Calculated properties

1. a-InGaZnO (In:Ga:Zn = 1:4:1), O atom (bonded to 2 Ga and 1 Zn; to 1 In, 2 Ga and 1 Zn without the defect; 2.42 Å from the defect) at interstitial H (charge +1; as a hydroxyl; nearest metals Zn at 2.5 Å, Ga at 2.6 Å, In at 2.6 Å, Ga at 2.8 Å and Ga at 2.8 Å): r2SCAN meta-GGA (remark: not checked against measurements; a learned potential made the glass; includes a lasting rearrangement of the glass; without the cell's charged background, about 0.2 eV higher per unit of positive charge; with the core hole its sign may differ) initial-state ΔBE(O 1s) vs. the O mean in the defect-free film -0.30 eV, ΔEB(O 1s, initial state) with respect to the same site in the defect-free cell -0.23 eV
2. a-InGaZnO (In:Ga:Zn = 2:3:1), O atom (bonded to 3 In and 1 Zn; 3.34 Å from the defect) at an O vacancy with one H 2.6 Å away (charge -1; as H on metal; the missing O was bonded to 3 In; the metals nearest to the vacant site are In at 1.5 Å, In at 2.0 Å, In at 2.3 Å, Ga at 3.1 Å and Zn at 3.2 Å): HSE06 on r²SCAN geometries (remark: such values missed their lab check; a learned potential made the glass; metals trap two of the electrons, and in HSE06 such forms are almost never as stable as charge +1) ¹⁷O quadrupolar coupling constant C_Q -2.47 MHz